DFT results

transition-state theory on HSE06-D3(BJ)//r2SCAN+rVV10 gives the reaction H2(g) + CH3* → H* + CH4(g) (exchange with a surface group; the molecule's H atom bonds to the surface group's C atom, and the rest of the molecule stays on the surface) at a surface Ga atom on otherwise clean c(4×4)α-reconstructed GaAs(001) (a neighbouring As bears H, the dimer is the middle one of its block, 1.28 nm² cell) (remark: not checked against measurements) a log10 of the rate of crossing the barrier in s⁻¹ (from the gas at 1 Torr, per free site, 400 °C) of -8.9.
transition-state theory on ωB97M-V//r2SCAN+rVV10 predicts that the ligand transfer F* + HI → I* + HF, which hands I to a top Al atom (originally bonded to 5 F) on α-AlF3(11-20) slab (1.39 nm² cell) (remark: r2SCAN+rVV10 missed its lab check on barriers; the products lie above the transition state) has a log10 of the rate of crossing the barrier in s⁻¹ (from the gas at 1 Torr, per free site, 150 °C) of 1.9, a log10 of the rate of crossing the barrier in s⁻¹ (from the gas at 1 Torr, per free site, 250 °C) of 1.9, a log10 of the rate of crossing the barrier in s⁻¹ (from the gas at 1 Torr, per free site, 350 °C) of 2.0, a log10 of the rate constant of crossing the barrier in s⁻¹ (from the adsorbed state, 150 °C) of 5.8, a log10 of the rate constant of crossing the barrier in s⁻¹ (from the adsorbed state, 250 °C) of 7.0 and a log10 of the rate constant of crossing the barrier in s⁻¹ (from the adsorbed state, 350 °C) of 7.9.
transition-state theory on rev-vdW-DF2//r2SCAN+rVV10 predicts that the reaction O-AlH2(NEtMe2)* + H2O → O-AlH(OH)(NEtMe2)* + H2 (co-reactant's ligand exchange; following O-H* + AlH3(NEtMe2) → O-AlH2(NEtMe2)* + H2; the grafted Al is bonded to one O and one OH of the surface) on hydroxylated α-Al2O3(0001) surface (15.3 bridging OH nm⁻²) (1.37 nm² cell) (remark: r2SCAN+rVV10 missed its lab check on barriers; other bonds change too) has a log10 of the rate of crossing the barrier in s⁻¹ (from the gas at 1 Torr, per free site, 200 °C) of 4.9, a log10 of the rate of crossing the barrier in s⁻¹ (from the gas at 1 Torr, per free site, 300 °C) of 4.6, a log10 of the rate of crossing the barrier in s⁻¹ (from the gas at 1 Torr, per free site, 400 °C) of 4.4, a log10 of the rate constant of crossing the barrier in s⁻¹ (from the adsorbed state, 100 °C) of 7.6, a log10 of the rate constant of crossing the barrier in s⁻¹ (from the adsorbed state, 200 °C) of 8.7 and a log10 of the rate constant of crossing the barrier in s⁻¹ (from the adsorbed state, 300 °C) of 9.5.
transition-state theory on rev-vdW-DF2//r2SCAN+rVV10 gives the reaction N-SiH2(SiH3)* + NH3 → N-SiH2(NH2)* + SiH4 (co-reactant's ligand exchange; following N-H* + Si3H8 → N-SiH2(SiH3)* + SiH4; the grafted Si is bonded to one NH of the surface) on β-Si3N4(0001) surface with 6.0 NH2/nm² and 6.0 NH/nm² (1.50 nm² cell) (remark: r2SCAN+rVV10 missed its lab check on barriers) a log10 of the rate of crossing the barrier in s⁻¹ (from the gas at 1 Torr, per free site, 100 °C) of -10.8, a log10 of the rate of crossing the barrier in s⁻¹ (from the gas at 1 Torr, per free site, 200 °C) of -8.4, a log10 of the rate of crossing the barrier in s⁻¹ (from the gas at 1 Torr, per free site, 300 °C) of -6.7, a log10 of the rate of crossing the barrier in s⁻¹ (from the gas at 1 Torr, per free site, 400 °C) of -5.6, a log10 of the rate constant of crossing the barrier in s⁻¹ (from the adsorbed state, 100 °C) of -3.1 and a log10 of the rate constant of crossing the barrier in s⁻¹ (from the adsorbed state, 200 °C) of -0.1.
transition-state theory on HSE06-D3(BJ)//r2SCAN+rVV10 predicts that the reaction H2 → H* + H* (dissociative adsorption) on bare wurtzite ZnO(10-10) (1.34 nm² cell) (remark: r2SCAN+rVV10 missed its lab check on barriers) has a log10 of the rate of crossing the barrier in s⁻¹ (from the gas at 1 Torr, per free site, 100 °C) of 3.4, a log10 of the rate of crossing the barrier in s⁻¹ (from the gas at 1 Torr, per free site, 200 °C) of 3.4, a log10 of the rate of crossing the barrier in s⁻¹ (from the gas at 1 Torr, per free site, 300 °C) of 3.4, a log10 of the rate of crossing the barrier in s⁻¹ (from the gas at 1 Torr, per free site, 400 °C) of 3.4 and a log10 of the rate constant of crossing the barrier in s⁻¹ (from the adsorbed state, 100 °C) of 9.8.
transition-state theory on RPBE//r2SCAN+rVV10 predicts that the etch step (*NH)2(*O)Si(OH) + H2O(g) → (*NH)2Si(OH)2 + *OH (H2O breaking the Si-O back bond) on amorphous Si2N2O surface with 1.7 NH2/nm², 3.4 OH/nm² and 3.4 NH/nm² (at the Si that starts bonded to O at 1.62, O at 1.66, N at 1.70 and N at 1.73 Å, whose 1.66 Å bond breaks, 1.18 nm² cell) (remark: r2SCAN+rVV10 missed its lab check on barriers; a lower path may exist; its edge-sharing tetrahedra may be unusually reactive; one patch of a glass that a learned potential made; one site of one small amorphous model; the surface is metastable, as it has a lower form) has a log10 of the rate of crossing the barrier in s⁻¹ (from the gas at 1 Torr, per free site, 25 °C) of -30.5, a log10 of the rate of crossing the barrier in s⁻¹ (from the gas at 1 Torr, per free site, 250 °C) of -16.4, a log10 of the rate of crossing the barrier in s⁻¹ (from the gas at 1 Torr, per free site, 600 °C) of -8.8, a log10 of the rate constant of crossing the barrier in s⁻¹ (from the adsorbed state, 25 °C) of -23.5 and a log10 of the rate constant of crossing the barrier in s⁻¹ (from the adsorbed state, 250 °C) of -8.0.
transition-state theory on rev-vdW-DF2//r2SCAN+rVV10 gives the reaction NH3 → NH2* + H* (dissociative adsorption) on bare TiO2 anatase (101) (1.16 nm² cell) (remark: r2SCAN+rVV10 missed its lab check on barriers) a log10 of the rate of crossing the barrier in s⁻¹ (from the gas at 1 Torr, per free site, 300 °C) of 2.0, a log10 of the rate of crossing the barrier in s⁻¹ (from the gas at 1 Torr, per free site, 400 °C) of 2.0, a log10 of the rate constant of crossing the barrier in s⁻¹ (from the adsorbed state, 100 °C) of -2.9, a log10 of the rate constant of crossing the barrier in s⁻¹ (from the adsorbed state, 200 °C) of 0.2, a log10 of the rate constant of crossing the barrier in s⁻¹ (from the adsorbed state, 300 °C) of 2.3 and a log10 of the rate constant of crossing the barrier in s⁻¹ (from the adsorbed state, 400 °C) of 3.7.
transition-state theory on r2SCAN+rVV10 gives the etch step (*O)3SiF + HF(g) → (*O)2SiF2 + *OH (HF breaking the Si-O back bond, with a neighbouring group of the surface as the proton's relay) on α-quartz SiO2(10-10) with 7.6 vicinal silanols per nm² (1.31 nm² cell) (remark: this method missed its lab check on barriers) a log10 of the rate of crossing the barrier in s⁻¹ (from the gas at 1 Torr, per free site, 250 °C) of -7.9, a log10 of the rate of crossing the barrier in s⁻¹ (from the gas at 1 Torr, per free site, 600 °C) of -4.0, a log10 of the rate constant of crossing the barrier in s⁻¹ (from the adsorbed state, 25 °C) of -16.8, a log10 of the rate constant of crossing the barrier in s⁻¹ (from the adsorbed state, 250 °C) of -4.4 and a log10 of the rate constant of crossing the barrier in s⁻¹ (from the adsorbed state, 600 °C) of 2.1.
transition-state theory on r2SCAN+rVV10 predicts that the reaction SiHCl3(g) → SiCl3* + H* (dissociative adsorption; SiCl3 goes to the Sn atom and H to the Ge atom) at neighbouring atoms of two dimers in one row (bare Ge and bare Sn) on clean Ge(001)-2×1 (2.56 nm² cell) (remark: this method missed its lab check on barriers) has a log10 of the rate of crossing the barrier in s⁻¹ (from the gas at 1 Torr, per free site, 300 °C) of -1.4, a log10 of the rate of crossing the barrier in s⁻¹ (from the gas at 1 Torr, per free site, 400 °C) of -1.0, a log10 of the rate of crossing the barrier in s⁻¹ (from the gas at 1 Torr, per free site, 500 °C) of -0.7, a log10 of the rate constant of crossing the barrier in s⁻¹ (from the adsorbed state, 300 °C) of 6.4, a log10 of the rate constant of crossing the barrier in s⁻¹ (from the adsorbed state, 400 °C) of 7.2 and a log10 of the rate constant of crossing the barrier in s⁻¹ (from the adsorbed state, 500 °C) of 7.8.
transition-state theory on r2SCAN+rVV10 predicts that the etch step PF3(g) → F (on 2 Mo) + PF2 (near the surface, with no covalent bond to it) (PF3 breaking its P-F bond) on monolayer MoS2, with one top S in 16 missing (1.40 nm² cell) (remark: not checked against measurements) has a log10 of the rate of crossing the barrier in s⁻¹ (from the gas at 1 Torr, per free site, 25 °C) of -18.7, a log10 of the rate of crossing the barrier in s⁻¹ (from the gas at 1 Torr, per free site, 250 °C) of -9.7, a log10 of the rate of crossing the barrier in s⁻¹ (from the gas at 1 Torr, per free site, 600 °C) of -4.6, a log10 of the rate constant of crossing the barrier in s⁻¹ (from the adsorbed state, 25 °C) of -12.1, a log10 of the rate constant of crossing the barrier in s⁻¹ (from the adsorbed state, 250 °C) of -1.6 and a log10 of the rate constant of crossing the barrier in s⁻¹ (from the adsorbed state, 600 °C) of 3.9.
transition-state theory on rev-vdW-DF2//r2SCAN+rVV10 predicts that the reaction GeH4(g) + NH2* → NH(GeH3)* + H2(g) (exchange with a surface group; the two bonds swap partners) at a surface In atom on InN (10-10) surface, otherwise clean (a neighbouring N bears H, 1.61 nm² cell) (remark: not checked against measurements; the surface rearranged as it relaxed) has a log10 of the rate of crossing the barrier in s⁻¹ (from the gas at 1 Torr, per free site, 400 °C) of 0.6, a log10 of the rate of crossing the barrier in s⁻¹ (from the gas at 1 Torr, per free site, 550 °C) of 1.0, a log10 of the rate of crossing the barrier in s⁻¹ (from the gas at 1 Torr, per free site, 700 °C) of 1.4, a log10 of the rate constant of crossing the barrier in s⁻¹ (from an intermediate, 400 °C) of 5.9, a log10 of the rate constant of crossing the barrier in s⁻¹ (from an intermediate, 550 °C) of 7.2 and a log10 of the rate constant of crossing the barrier in s⁻¹ (from an intermediate, 700 °C) of 8.1.
transition-state theory on r2SCAN+rVV10 gives the etch step CF4(g) → CF3 (on 1 Ag) + F (on 3 Ag) (CF4 breaking its C-F bond) on bare silver (111) facet (1.15 nm² cell) (remark: not checked against measurements) a log10 of the rate of crossing the barrier in s⁻¹ (from the gas at 1 Torr, per free site, 25 °C) of -25.5, a log10 of the rate of crossing the barrier in s⁻¹ (from the gas at 1 Torr, per free site, 250 °C) of -12.7, a log10 of the rate of crossing the barrier in s⁻¹ (from the gas at 1 Torr, per free site, 600 °C) of -5.6, a log10 of the rate constant of crossing the barrier in s⁻¹ (from the adsorbed state, 25 °C) of -18.7 and a log10 of the rate constant of crossing the barrier in s⁻¹ (from the adsorbed state, 250 °C) of -4.8.
transition-state theory on ωB97M-V//r2SCAN+rVV10 predicts that the reaction PH3(g) → PH2* + H* (dissociative adsorption; PH2 goes to the Ga atom and H to the Sb atom) at two bonded surface atoms (bare Ga and bare Sb) on clean GaSb(110) (1.58 nm² cell) (remark: r2SCAN+rVV10 missed its lab check on barriers) has a log10 of the rate of crossing the barrier in s⁻¹ (from the gas at 1 Torr, per free site, 400 °C) of -4.2, a log10 of the rate of crossing the barrier in s⁻¹ (from the gas at 1 Torr, per free site, 550 °C) of -2.9, a log10 of the rate of crossing the barrier in s⁻¹ (from the gas at 1 Torr, per free site, 700 °C) of -1.9, a log10 of the rate constant of crossing the barrier in s⁻¹ (from the adsorbed state, 400 °C) of 0.6, a log10 of the rate constant of crossing the barrier in s⁻¹ (from the adsorbed state, 550 °C) of 2.9 and a log10 of the rate constant of crossing the barrier in s⁻¹ (from the adsorbed state, 700 °C) of 4.4.
transition-state theory on r2SCAN+rVV10 gives the etch step (*Si)(*SiH)2Si(CH3) + HF(g) → (*Si)(*SiH)SiF(CH3) + *SiH2 (HF breaking the Si-Si chain bond) on Si(110), with one H on each top Si atom (1.25 nm² cell) (remark: this method missed its lab check on barriers) a log10 of the rate of crossing the barrier in s⁻¹ (from the gas at 1 Torr, per free site, 25 °C) of -27.4, a log10 of the rate of crossing the barrier in s⁻¹ (from the gas at 1 Torr, per free site, 250 °C) of -14.6, a log10 of the rate of crossing the barrier in s⁻¹ (from the gas at 1 Torr, per free site, 600 °C) of -7.7, a log10 of the rate constant of crossing the barrier in s⁻¹ (from the adsorbed state, 25 °C) of -21.0 and a log10 of the rate constant of crossing the barrier in s⁻¹ (from the adsorbed state, 250 °C) of -7.2.
transition-state theory on rev-vdW-DF2//r2SCAN+rVV10 gives the etch step (*Ge)(*GeH)2GeCl + HCl(g) → (*GeH)2GeCl2 + *GeH (HCl breaking the Ge-Ge back bond) on (110)-oriented germanium in which every top surface atom carries one H atom (1.36 nm² cell) (remark: r2SCAN+rVV10 missed its lab check on barriers) a log10 of the rate of crossing the barrier in s⁻¹ (from the gas at 1 Torr, per free site, 25 °C) of -21.6, a log10 of the rate of crossing the barrier in s⁻¹ (from the gas at 1 Torr, per free site, 250 °C) of -10.8, a log10 of the rate of crossing the barrier in s⁻¹ (from the gas at 1 Torr, per free site, 600 °C) of -4.9, a log10 of the rate constant of crossing the barrier in s⁻¹ (from the adsorbed state, 25 °C) of -16.0 and a log10 of the rate constant of crossing the barrier in s⁻¹ (from the adsorbed state, 250 °C) of -3.9.
transition-state theory on RPBE//r2SCAN+rVV10 gives the reaction PH3(g) → PH2* + H* (dissociative adsorption) at two neighbouring top atoms (bare C and bare C) on otherwise H-covered diamond(111) (0.88 nm² cell) (remark: r2SCAN+rVV10 missed its lab check on barriers; a spin crossing wasn't calculated; a structure isn't fully relaxed; its electronic state is in doubt) a log10 of the rate of crossing the barrier in s⁻¹ (from the gas at 1 Torr, per free site, 700 °C) of 2.3, a log10 of the rate of crossing the barrier in s⁻¹ (from the gas at 1 Torr, per free site, 900 °C) of 2.5 and a log10 of the rate of crossing the barrier in s⁻¹ (from the gas at 1 Torr, per free site, 1100 °C) of 2.8.
transition-state theory on RPBE//r2SCAN+rVV10 predicts that the etch step SF6(g) → 3 F (each on 1 Ni) + SF3 (near the surface, with no covalent bond to it), where the SF3 is held as a cation (SF6 breaking its S-F bond) on bare nickel (111) facet (0.83 nm² cell) (remark: not checked against measurements) has a log10 of the rate of crossing the barrier in s⁻¹ (from the gas at 1 Torr, per free site, 25 °C) of -9.7, a log10 of the rate of crossing the barrier in s⁻¹ (from the gas at 1 Torr, per free site, 250 °C) of -3.9 and a log10 of the rate of crossing the barrier in s⁻¹ (from the gas at 1 Torr, per free site, 600 °C) of -0.5.
transition-state theory on rev-vdW-DF2//r2SCAN+rVV10 predicts that the reaction O-H* + ZnMe2 → O-ZnMe* + CH4 (first ligand exchange) on a-InGaZnO4 surface with an areal OH density of 6.9 × 10¹⁴ cm⁻² (1.16 nm² cell) (remark: r2SCAN+rVV10 missed its lab check on barriers; one patch of a glass that a learned potential made) has a log10 of the rate of crossing the barrier in s⁻¹ (from the gas at 1 Torr, per free site, 100 °C) of 3.8, a log10 of the rate of crossing the barrier in s⁻¹ (from the gas at 1 Torr, per free site, 200 °C) of 3.2, a log10 of the rate of crossing the barrier in s⁻¹ (from the gas at 1 Torr, per free site, 300 °C) of 2.8, a log10 of the rate of crossing the barrier in s⁻¹ (from the gas at 1 Torr, per free site, 400 °C) of 2.6, a log10 of the rate constant of crossing the barrier in s⁻¹ (from the adsorbed state, 100 °C) of 6.4 and a log10 of the rate constant of crossing the barrier in s⁻¹ (from the adsorbed state, 200 °C) of 7.8.
transition-state theory on rev-vdW-DF2//r2SCAN+rVV10 gives the reaction S-H* + WF6 → S-WF5* + HF (first ligand exchange) on zinc-blende ZnS(110), with one H2S for each top Zn, a third of them split into SH and H (1.22 nm² cell) (remark: r2SCAN+rVV10 missed its lab check on barriers; the reference surface relaxed to a lower form) a log10 of the rate of crossing the barrier in s⁻¹ (from the gas at 1 Torr, per free site, 100 °C) of -9.5, a log10 of the rate of crossing the barrier in s⁻¹ (from the gas at 1 Torr, per free site, 200 °C) of -7.4, a log10 of the rate of crossing the barrier in s⁻¹ (from the gas at 1 Torr, per free site, 300 °C) of -6.0, a log10 of the rate of crossing the barrier in s⁻¹ (from the gas at 1 Torr, per free site, 400 °C) of -5.0 and a log10 of the rate constant of crossing the barrier in s⁻¹ (from the adsorbed state, 100 °C) of 1.6.
transition-state theory on RPBE//r2SCAN+rVV10 predicts that the etch step (*Ge)2SiCl2 + H(g) → (*Ge)SiHCl2 + *Ge• (H• breaking the Si-Ge back bond, from the Si side; once the site has reacted with 1 Cl2) on Cl-terminated Si0.5Ge0.5(100)-(2×1) with one Cl per dimer atom (at a site with one Si that starts bonded to Cl at 2.03, Cl at 2.09, Ge at 2.37 and Ge at 2.43 Å, whose 2.43 Å bond breaks, 1.22 nm² cell) (remark: r2SCAN+rVV10 missed its lab check on barriers; a lower path may exist; for an etchant aimed at that atom, though a free one may go elsewhere; includes the strain of a crowded layer; one random arrangement of the alloy; semilocal DFT tends to lower or remove radicals' barriers; the saddle may be that of another motion) has a log10 of the rate of crossing the barrier in s⁻¹ (from the gas at 1 Torr, per free site, 25 °C) of -0.2, a log10 of the rate of crossing the barrier in s⁻¹ (from the gas at 1 Torr, per free site, 250 °C) of 2.1 and a log10 of the rate of crossing the barrier in s⁻¹ (from the gas at 1 Torr, per free site, 600 °C) of 3.3.
transition-state theory on RPBE//r2SCAN+rVV10 gives the reaction C3H8(g) → CH(CH3)2* + H* (dissociative adsorption; CH(CH3)2 goes to the Al atom and H to the N atom) at two bonded surface atoms (bare Al and bare N) on clean AlN(11-20) (1.07 nm² cell) (remark: r2SCAN+rVV10 missed its lab check on barriers) a log10 of the rate of crossing the barrier in s⁻¹ (from the gas at 1 Torr, per free site, 1100 °C) of -4.1, a log10 of the rate of crossing the barrier in s⁻¹ (from the gas at 1 Torr, per free site, 1350 °C) of -3.1 and a log10 of the rate of crossing the barrier in s⁻¹ (from the gas at 1 Torr, per free site, 1600 °C) of -2.3.
transition-state theory on rev-vdW-DF2//r2SCAN+rVV10 gives the reaction O-H* + WF6 → O-WF5* + HF (first ligand exchange) on TiN(111), with a full layer of O in the places of the next N, and H on one O in three (0.93 nm² cell) (remark: r2SCAN+rVV10 missed its lab check on barriers) a log10 of the rate of crossing the barrier in s⁻¹ (from the gas at 1 Torr, per free site, 100 °C) of 0.7, a log10 of the rate of crossing the barrier in s⁻¹ (from the gas at 1 Torr, per free site, 200 °C) of 0.9, a log10 of the rate of crossing the barrier in s⁻¹ (from the gas at 1 Torr, per free site, 300 °C) of 1.0, a log10 of the rate of crossing the barrier in s⁻¹ (from the gas at 1 Torr, per free site, 400 °C) of 1.1, a log10 of the rate constant of crossing the barrier in s⁻¹ (from the adsorbed state, 100 °C) of 1.4 and a log10 of the rate constant of crossing the barrier in s⁻¹ (from the adsorbed state, 200 °C) of 3.6.
transition-state theory on rev-vdW-DF2//r2SCAN+rVV10 gives the reaction Ga(CH3)3(g) → Ga(CH3)2* + CH3* (dissociative adsorption) at two atoms of one trimer (bare As and bare As) on bare InAs(111)B-(2×2) (1.92 nm² cell) (remark: r2SCAN+rVV10 missed its lab check on barriers) a log10 of the rate of crossing the barrier in s⁻¹ (from the gas at 1 Torr, per free site, 400 °C) of -7.3, a log10 of the rate of crossing the barrier in s⁻¹ (from the gas at 1 Torr, per free site, 550 °C) of -5.9, a log10 of the rate of crossing the barrier in s⁻¹ (from the gas at 1 Torr, per free site, 700 °C) of -4.8, a log10 of the rate constant of crossing the barrier in s⁻¹ (from the adsorbed state, 400 °C) of 1.3, a log10 of the rate constant of crossing the barrier in s⁻¹ (from the adsorbed state, 550 °C) of 3.3 and a log10 of the rate constant of crossing the barrier in s⁻¹ (from the adsorbed state, 700 °C) of 4.7.
transition-state theory on RPBE//r2SCAN+rVV10 gives the ligand transfer F* + SiBr4 → Br* + SiFBr3, which hands Br to a top In atom (originally bonded to 3 O and 3 F) on fluorinated (111) surface of cubic bixbyite In2O3, 3.4 F atoms/nm² (1.78 nm² cell) (remark: r2SCAN+rVV10 missed its lab check on barriers; a higher saddle may lie on the way; a lower path may exist; the barrier may be largely the molecule's release from another site) a log10 of the rate of crossing the barrier in s⁻¹ (from the gas at 1 Torr, per free site, 150 °C) of -20.1, a log10 of the rate of crossing the barrier in s⁻¹ (from the gas at 1 Torr, per free site, 250 °C) of -16.2 and a log10 of the rate of crossing the barrier in s⁻¹ (from the gas at 1 Torr, per free site, 350 °C) of -13.4.
transition-state theory on rev-vdW-DF2//r2SCAN+rVV10 gives the ligand transfer F* + SiBr4 → Br* + SiFBr3, which hands Br to a top Hf atom (originally bonded to 6 F) on amorphous form of HfF4 (1.39 nm² cell) (remark: r2SCAN+rVV10 missed its lab check on barriers; one site of one small amorphous model) a log10 of the rate of crossing the barrier in s⁻¹ (from the gas at 1 Torr, per free site, 150 °C) of -4.7, a log10 of the rate of crossing the barrier in s⁻¹ (from the gas at 1 Torr, per free site, 250 °C) of -3.9, a log10 of the rate of crossing the barrier in s⁻¹ (from the gas at 1 Torr, per free site, 350 °C) of -3.4, a log10 of the rate constant of crossing the barrier in s⁻¹ (from the adsorbed state, 150 °C) of 3.8, a log10 of the rate constant of crossing the barrier in s⁻¹ (from the adsorbed state, 250 °C) of 5.3 and a log10 of the rate constant of crossing the barrier in s⁻¹ (from the adsorbed state, 350 °C) of 6.4.